When RbNa2NpO5 (rubidium sodium neptunium oxide) [Immm, no. 71] is calculated with r2SCAN shifted to the HSE06 gap, the direct absorption onset at α = 1 μm⁻¹ is 4.15 eV, the theoretical optical absorption onset relative to E_g is 1.04 eV, the direct absorption onset at α = 10 μm⁻¹ is 4.21 eV, the 589 nm absorption coefficient due to k-conserving transitions is 0.00 per μm and the photovoltaic efficiency limit of a 0.5 μm film from direct optical transitions is 0.4 %.